{"formula": "Cu", "sg": "Fm-3m", "case": "pair of substitutional zirconium (replacing copper) and interstitial hydrogen atoms, 108-site supercell, 2.07 Å apart, sharing 4 host neighbours, H beside 5 Cu", "xc": "r2SCAN", "change in relaxation volume upon pair formation [Å3]": 0.6, "maximum displacement d_max of the host atoms [Å]": 0.14, "Bader charge on Zr [e]": 1.51, "closest Zr-Cu contact [Å]": 2.60, "displacement of Zr from the ideal lattice site [Å]": 0.09, "Bader charge on H [e]": -0.36}
{"formula": "Al", "sg": "Fm-3m", "case": "pair of substitutional silicon (replacing aluminum) and interstitial nitrogen atoms, 108-site supercell, 1.78 Å apart, sharing no host neighbours, N beside 3 Al", "xc": "r2SCAN", "change in relaxation volume upon pair formation [Å3]": -1.5, "maximum displacement d_max of the host atoms [Å]": 0.11, "Bader charge on Si [e]": -0.67, "closest Si-Al contact [Å]": 2.69, "displacement of Si from the ideal lattice site [Å]": 0.18, "Bader charge on N [e]": -2.44}